r2SCAN gives Al4TiSnO10 in Amm2 a ΔHf of -2.98 eV/atom.
r2SCAN+rVV10 predicts that SnTi2Te6 in C2/m has a ΔHf of -0.58 eV/atom.
SOGGA11 predicts that YZrCu2Ga2 in P-6m2 has a ΔHf of -0.53 eV/atom.
MACE-MPA-0 (machine-learned potential) predicts that MnRh2Al3 in P4/mmm has a bulk modulus K of 137 GPa.
PBEsol predicts that InGaAlBAs3N in P1 (remark: doubtful) has a mh* (harmonic average over directions) of 0.277 m_e.
r2SCAN gives PtPd2Au in P4/mmm a phonon-limited basal-plane resistivity at 300 K of 7.190 μΩ cm, a ρc (phonon-limited, 300 K) of 7.529 μΩ cm, an electron-phonon mass enhancement parameter λ of 0.321 and an electronic mean free path at T = 300 K of 13.19 nm.
optB88-vdW gives CuZrSe2 in P-3m1 a ΔHf of -0.88 eV/atom.
r2SCAN predicts that YAuNiGe2 in I-4m2 has a volume per atom of 17.8 Å³ per atom.
SCAN+rVV10 gives ZrHfN2 in R-3m (keeping the YHfN2 lattice) a theoretical band gap of 0.00 eV.
PBEsol predicts that MgGa2GeN4 in I-42m has an average electron effective mass of 0.19 m_e.
HSE06 predicts that TiSnPtSe6 in P312 (at 1.5 gigapascals) has a theoretical minimum vertical band gap of 0.842 eV.
TASK gives Lu3Cu2AgO6 in C2/m a theoretical band gap of 3.04 eV.
r2SCAN predicts that Ca4Au4BiSb3 in P-43m has a theoretical band gap of 0.00 eV.
PBEsol predicts that CsNaPH in P3m1 (remark: doubtful) has a mh* (harmonic average over directions) of 1.587 m_e.
MACE-MPA-0 (machine-learned potential) predicts that BaSrCa2P2O in I4mm (+1% [001] uniaxial strain) has a volume per atom of 25.1 Å³ per atom.
LDA (VWN) predicts that HfAu5Al4 in P4/mmm has an average DOS within approximately ±0.2 eV of the Fermi level of 0.418 states/eV per atom.